Ca3LaGe8 (P-4m2) | PW91 | density of states within about 0.4 eV of the Fermi level 0.310 states/eV per atom
Cd$_2$Zn$_2$Se$_3$Te (Cm), -1.5% biaxial strain in the (001) plane | SevenNet-0 (machine-learned potential) | energy relative to the unstrained cell 2.178 meV/atom | mean in-plane stress, positive in tension -0.832 GPa
intermetallic AgCuCoSn (F$\bar{4}$3m), on the lattice of AgCuAuSn | rSCAN | density of states within about 0.2 eV of the Fermi level 0.333 states/eV per atom | mean Fermi velocity 7.723 10⁵ m/s | spin polarisation near the Fermi level -26.67 % | largest spin moment on one atom 1.784 μB
Fe$_2$OSe (Cmmm) | r²SCAN | computed band gap 0.00 eV
Hf2TiNbN4 (Cmmm) | r²SCAN | density of states within about 0.4 eV of the Fermi level 0.386 states/eV per atom | energy relative to the P2/m order 4.917 meV/atom
Sn$_2$GePb (Pm) | LAK | density of states within about 0.4 eV of the Fermi level 0.151 states/eV per atom
intermetallic LaFe$_3$Sn$_2$ (P6/mmm), on the lattice of LaRu3Sn2 | PBE | density of states within about 0.2 eV of the Fermi level 0.987 states/eV per atom | spin polarisation near the Fermi level -18.11 % | largest spin moment on one atom 2.390 μB
titanium cobalt platinum silicide Ti$_2$CoPtSi$_2$ (P2$_1$/m), +2.4% uniaxial strain along [100] | PBEsol | lattice constant a 6.334 Å | lattice constant b 3.679 Å | lattice constant c 7.061 Å | density 8.194 g/cm³ | mean distance to the nearest neighbour 2.386 Å | shortest distance from Si to its first shell of neighbours 2.234 Å